Task: estimate the DFT (r2SCAN) result for Ir (space group I4/mmm).
Answer: a 3.335 angstrom, lattice parameter c 2.653 angstrom and ⟨d_NN⟩ (Ir site, 10-fold coordination) 2.695 angstrom

Task: estimate the hybrid DFT (HSE06) result for Ag2K2S4Th (space group C2/m) (-0.8% [100] uniaxial strain).
Answer: a 15.03 angstrom, length of lattice vector b 4.188 angstrom, lattice parameter c 7.752 angstrom, crystallographic density D_x 4.758 g/cm3, mean nearest-neighbour distance 2.747 angstrom and minimum distance from Ag to its nearest neighbors 2.541 angstrom

Task: estimate the DFT (r2SCAN) result for CdHgTe2 (space group P3m1).
Answer: a 4.638 angstrom, lattice parameter c 7.603 angstrom, crystallographic density D_x 6.661 g/cm3 and mean nearest-neighbour distance 2.841 angstrom

Task: estimate the DFT (r2SCAN) result for Si2GeSn (space group R3m) (+1.6% biaxial strain in the (0001) plane).
Answer: a 4.139 angstrom, lattice parameter c 20.01 angstrom, crystallographic density D_x 4.153 g/cm3, mean nearest-neighbour distance 2.465 angstrom, minimum distance from Sn to its nearest neighbors 2.583 angstrom and maximum first-shell bond length around tin 2.605 angstrom